First-principles data

formula & symmetry & theory & result \\
\hline
YRh3H6 & R32, no. 155 & DFT (r2SCAN) & mean net atomic charge of Y from Bader analysis 1.89 e; mean net atomic charge of Rh from Bader analysis -0.12 e; mean net atomic charge of H from Bader analysis -0.25 e \\
PtTe5 & C2/m, no. 12 & r²SCAN+rVV10 & mean net atomic charge of Pt from Bader analysis -0.41 e; mean net atomic charge of Te from Bader analysis 0.08 e \\
Sr2Mo2N5 & Pmm2, no. 25 & DFT (r2SCAN) & mean net atomic charge of Sr from Bader analysis 1.54 e; mean net atomic charge of Mo from Bader analysis 2.07 e; mean net atomic charge of N from Bader analysis -1.44 e \\
Mg2Al4Si5O18 & P1, no. 1 & DFT (r2SCAN) & mean net atomic charge of Mg from Bader analysis 1.78 e; mean net atomic charge of Al from Bader analysis 2.58 e; mean net atomic charge of Si from Bader analysis 3.35 e; mean net atomic charge of O from Bader analysis -1.70 e \\
Sc4Se3S2 & C2/m & DFT (r2SCAN) & mean net atomic charge of Sc from Bader analysis 1.72 e; mean net atomic charge of Se from Bader analysis -1.40 e; mean net atomic charge of S from Bader analysis -1.34 e \\
Mg2PtCu & P4/mmm, no. 123 & DFT (r2SCAN) & mean net atomic charge of Mg from Bader analysis 1.60 e; mean net atomic charge of Pt from Bader analysis -2.15 e; mean net atomic charge of Cu from Bader analysis -1.04 e \\
KFeF4 & Pnma & r²SCAN+U & mean net atomic charge of K from Bader analysis 0.91 e; mean net atomic charge of Fe from Bader analysis 2.15 e; mean net atomic charge of F from Bader analysis -0.76 e \\
RhGeS3 & P21/m & r²SCAN+rVV10 & mean net atomic charge of Rh from Bader analysis 0.60 e; mean net atomic charge of Ge from Bader analysis 1.10 e; mean net atomic charge of S from Bader analysis -0.56 e \\
FrNiPdF5 & Imma, no. 74 & r²SCAN+U & mean net atomic charge of Fr from Bader analysis 0.96 e; mean net atomic charge of Ni from Bader analysis 1.51 e; mean net atomic charge of Pd from Bader analysis 1.10 e; mean net atomic charge of F from Bader analysis -0.71 e \\
BaRuSi & Cmcm & r²SCAN+rVV10 & mean net atomic charge of Ba from Bader analysis 1.07 e; mean net atomic charge of Ru from Bader analysis -1.03 e; mean net atomic charge of Si from Bader analysis -0.04 e \\
beta-ytterbium borate & - & DFT (r2SCAN) & mean net atomic charge of Yb from Bader analysis 2.25 e; mean net atomic charge of B from Bader analysis 2.42 e; mean net atomic charge of O from Bader analysis -1.55 e \\
Hf2VPd & P4/mmm & DFT (r2SCAN) & mean net atomic charge of Hf from Bader analysis 0.96 e; mean net atomic charge of V from Bader analysis -0.33 e; mean net atomic charge of Pd from Bader analysis -1.59 e \\